Calculated properties

formula & case & theory & remark & formation energy at the electrode's Fermi level (against hcp Mg and hcp Hf) [eV] \\
\hline
Mg_Hf in an amorphous-HfO$_{2}$ stack between TiN(001) electrodes carrying 5.2×10¹⁴ additional O per cm² & 3.1 Å from the electrode's outer plane at interface 1, in the amorphous HfO2, at a site bonded to 1 N + 7 O, 8.6×10¹³ per cm² & HSE06 & one site in one model; includes a wider rearrangement of the stack; a hybrid's energy for a metal is a doubtful reference; not checked against measurements & 3.17 \\